Simulation summary

With r²SCAN, we obtain for Zn at the fcc Ir Σ9 (114)[1-10] symmetric tilt GB (solute swapped for an Ir atom 3.0 Å from the plane of the boundary, one per 1.25 nm² of boundary area) (remark: this method missed its lab check) a dopant or impurity segregation energy, bulk Ir substitutional site as zero (negative if trapped) of -0.27 eV.